DFT results

r²SCAN predicts that monoclinic La₅O₁₂PbSi in C2, #5 (remark: doubtful: the cell and its end members may not have kept one structure) has a La₅Pb₂O₁₂–La₅Si₂O₁₂ mixing energy (C2/m endmembers as reference) of -13.63 meV atom⁻¹.